Calculated properties

HSE06 gives Be$_{2}$ZnSe$_{3}$ (Cc) a mean Zn–neighbor distance (4 nearest neighbors) of 2.442 Å.